Calculated properties

r2SCAN+rVV10 shifted to the HSE06 gap run on YCu2ScTe4 in P2/m finished: real part of the refractive index at 589 nm with the electric field 17° off the a axis = 3.72, principal refractive index at 589 nm (axis inclined 19° to c) = 4.19, nb(589 nm) = 4.57
r2SCAN+rVV10 shifted to the HSE06 gap run on C14H11ClN2OS in #2 finished: real part of the refractive index at 589 nm with the electric field 24° off the a axis = 1.62, real part of the refractive index at 589 nm with the electric field 31° off the b axis = 2.05, principal refractive index at 589 nm (axis inclined 58° to c) = 2.22
r2SCAN+U shifted to the HSE06 gap run on Cs2Rb4ZnFeO5 in Cm finished: principal refractive index at 589 nm (axis inclined 34° to c) = 1.89, nb(589 nm) = 1.89, real part of the refractive index at 589 nm with the electric field 36° off the a axis = 1.92
r2SCAN+rVV10 shifted to the HSE06 gap run on Bi4PaLaCa2 in #10 finished: 589 nm index of refraction with vibration direction nearly normal to (001) = 3.25, nb(589 nm) = 3.51, real part of the refractive index at 589 nm with the electric field 4° off the a axis = 3.29